With DFT-LDA, we obtain for BaSrNiMoO6 in F-43m a hole eff. mass (directional harmonic avg.) of 0.698 mₑ and a maximum local spin moment of 1.566 μ_B.
With r2SCAN meta-GGA, we obtain for In_Al in AlCo₃Y₂Ge₄ in P4̄m2 (1 in 4) (remark: doubtful: the cells may be in different spin or electronic states, so their differences needn't come from the stated change) a substitution energy of 0.6 eV.
With r²SCAN+rVV10+SOC, we obtain for the (100) facet of PtCaH₄ in Immm (11.6 Å film) an ionization potential of 5.2 eV.
With HSE06@PBE, we obtain for SnSi₃ in P4̄m2 a calculated largest gap near EF of 0.719 eV and a calculated HOMO-LUMO gap of 0.719 eV.
Calculations on the (11-20) surface of Rh3NiGa2 in P-3m1 (6.3 Å film) with r²SCAN+rVV10 yield a spin polarization P close to the Fermi level of -29.10 % and a maximum local spin moment of 1.125 μ_B.
With r²SCAN+rVV10, we obtain for a neutral Br-on-Ni antisite in FrNiBr3 in P63/mmc (30-atom cell, from the pure elements) (remark: doubtful: it includes the strain energy of another functional's geometry) an E_f of 3.9 eV.
Calculations on Sr3SiO in Pnma with GGA-PBEsol (remark: doubtful: the gap is so narrow that the bands may be inverted) yield an electron band mass of 0.12 mₑ.
With r²SCAN+SOC, we obtain for the (110) surface of BaCuAs in I41md (4.7 Å film) (remark: doubtful: it includes the strain energy of another functional's geometry) a surface energy γ of 0.6 J m⁻².
Calculations on Ge_Pt in Pt₂Si₃ in P6₃/mmc (1 in 12) with r2SCAN meta-GGA yield a DOS near EF (about ±0.4 eV) of 0.258 states/eV per atom.
Calculations on CuPt₄La₂Si₃ in C222 with HSE06 hybrid DFT yield a DOS near EF (about ±0.4 eV) of 0.386 states/eV per atom.
Calculations on the (0001) facet of Al₄Ir₃ in R3̄m (6.7 Å film) with DFT-LDA (remark: doubtful: it includes the strain energy of another functional's geometry) yield a surface energy γ of 1.8 J m⁻².
With rev-vdW-DF2, we obtain for neutral V_Hf in HfY₂P₃ in I4/mmm (30-atom cell) a DOS near EF (about ±0.4 eV) of 0.172 states/eV per atom.
With AM05, we obtain for Ir_Ga in rock-salt GaN in Fm3̄m (1 in 27) (remark: doubtful: it includes the strain energy of another functional's geometry) a substitution energy of 2.4 eV.
With GGA-PBEsol, we obtain for neutral Oᵢ in CaSiF₆ in R3̄ (32-atom cell, from the pure elements) an E_f of 2.4 eV.
With r²SCAN+SOC, we obtain for Ta_U in U₃Sb₄ in I4̄3d (1 in 12) (remark: doubtful: the moment doesn't fit the electron count, so bands are partly filled on this k-mesh) a total spin moment per cell of 23.32 μ_B, a maximum local spin moment of 2.156 μ_B and a maximum absolute m_orb over all atomic sites of 1.418 μ_B.
With GGA-PBEsol, we obtain for the (100) facet of Ni₂CoNaO₆ in C2/m (9.3 Å film) (remark: doubtful: the gap is so narrow that the bands may be crossed or inverted) a calculated minimum direct energy gap of 0.115 eV.